DFT results

CsKAgBiBr6 (F-43m)
functional: GLLB-SC
hole mass (harmonic mean over directions): 0.395 m_e

WMoS2Se2 (Cm, No. 8), +3.6% strain along the [001] axis, no transverse cell relaxation
functional: mBJ
hole mass (harmonic mean over directions): 0.709 m_e

AlB3N4 (Imm2, No. 44), at p = 3 GPa
functional: DFT-LDA
remark: doubtful
hole mass (harmonic mean over directions): 1.148 m_e

Sb2SeTe2, sheet, +2.4% biaxial strain in its plane
functional: GGA-PBE
hole mass (harmonic mean over directions): 0.483 m_e
energy relative to the unstrained cell: 8.576 meV/atom
mean in-plane stress, positive in tension: 1.760 N/m

HgP2 (P43212)
functional: GGA-PBE
remark: doubtful
hole mass (harmonic mean over directions): 0.333 m_e

Ga3As2N, 2D sheet
functional: GGA-PBEsol
remark: doubtful: the gap is so narrow that the bands may be inverted
hole mass (harmonic mean over directions): 0.580 m_e

BaCaZr2O6 (Pm, No. 6)
functional: GGA-PBEsol
remark: doubtful
hole mass (harmonic mean over directions): 1.691 m_e

Pb2HfTiO6 (R3m, No. 160)
functional: GGA-PBE
hole mass (harmonic mean over directions): 0.702 m_e
energy relative to the P4/mmm structure: -31.89 meV/atom